DFT results

olivine-type LiMgAsO₄
functional: r2SCAN meta-GGA
density of states effective mass for electrons: 0.51 m0
effective density of states at the conduction band edge at room temperature: 9.1e+18 cm^-3
energy separation to the next conduction band: 1.08 eV
effective mass of holes: 3.2 m0
hole density-of-states effective mass: 3.3 m0
effective density of states at the valence band edge at room temperature: 1.5e+20 cm^-3

MgPt(BO3)2 [R-3]
functional: r2SCAN meta-GGA
electric field gradient Vzz at Mg: -0.72 ×10²¹ V/m²
EFG asymmetry parameter η at the Mg site: 0.00
magnitude of the Mg quadrupole coupling constant: 3.46 MHz
highest Mg NQR frequency: 1.04 MHz
electric field gradient Vzz at B: 2.77 ×10²¹ V/m²
EFG asymmetry parameter η at the B site: 0.00

Eu1 Hg1 [Pm3̄m, no. 221]
functional: r2SCAN meta-GGA
ratio of absorption cross-section to particle volume for a small sphere suspended in water at wavelengths of 400 to 700 nm: 25 μm²/μm³
ratio of absorption cross-section to particle volume for a small sphere suspended in water at wavelengths of 700 to 1350 nm: 5.9 μm²/μm³

Co6 Nb3 Si2 [Im3̄m, no. 229]
functional: r2SCAN meta-GGA
magnetic moment: 0.25 μB per atom

Fe2 Ga2 V3 [R3̄m, no. 166]
functional: r2SCAN meta-GGA
nearest-neighbour V–Fe distance: 2.39 Å
nearest-neighbour Fe–Ga distance: 2.51 Å

BaYbMgAs2 [Cmc21]
functional: r²SCAN+rVV10
electric field gradient Vzz at Ba: -5.41 ×10²¹ V/m²
EFG asymmetry parameter η at the Ba site: 0.64
magnitude of the Ba quadrupole coupling constant: 30.8 MHz
highest Ba NQR frequency: 16.4 MHz
electric field gradient Vzz at Mg: 1.04 ×10²¹ V/m²
EFG asymmetry parameter η at the Mg site: 0.89

Ag1 Al1 Ga1 [P3m1, no. 156]
functional: r2SCAN meta-GGA
second-order elastic constant C11: 121 GPa
second-order elastic constant C12: 69.3 GPa
second-order elastic constant C13: 62.8 GPa
second-order elastic constant C33: 191 GPa
second-order elastic constant C44: 53.5 GPa
second-order elastic constant C14: -0.2 GPa

Mg3 O6 Te1 [R3, no. 146]
functional: r2SCAN meta-GGA
5s orbital population per Te atom (occupied states): 0.7
tellurium 5s band centre (filled states only, valence band top at zero): -8.79 eV
5p orbital population per Te atom (occupied states): 1.2
tellurium 5p band centre (filled states only, valence band top at zero): -4.87 eV
2p orbital population per O atom (occupied states): 5.3
oxygen 2p band centre (filled states only, valence band top at zero): -1.86 eV

Al2 Cu1 Mg1 Pt4 [R3̄m, no. 166]
functional: r2SCAN meta-GGA
remark: elastically unstable
second-order elastic constant C11: 268 GPa
second-order elastic constant C12: 177 GPa
second-order elastic constant C13: 126 GPa
second-order elastic constant C33: 307 GPa
second-order elastic constant C44: -3.6 GPa
second-order elastic constant C14: -69.0 GPa

Al4 La5 Mg1 [P4/mmm, no. 123]
functional: r2SCAN meta-GGA
saturation magnetisation μ_0M_s: 0.013 T
spin polarization ratio at the Fermi level: 7 %

Cu1 F2 O2 Sr2 [I4/mmm, no. 139]
functional: r2SCAN meta-GGA
density of states effective mass for electrons: 2.3 m0
effective density of states at the conduction band edge at room temperature: 9e+19 cm^-3
energy separation to the next conduction band of the same spin: 4.85 eV
effective mass of holes: 0.49 m0
hole density-of-states effective mass: 2.6 m0
effective density of states at the valence band edge at room temperature: 1.1e+20 cm^-3

ordered Mg₀.₅Cd₀.₅Te [Pmc2₁, no. 26]
functional: r²SCAN+rVV10
slope of Eg versus pressure: 88.3 meV/GPa
theoretical band-gap deformation potential dE_g/d ln V: -3.56 eV
theoretical slope of the minimum direct gap vs. ln(V/V0): -3.56 eV
bulk modulus: 40.3 GPa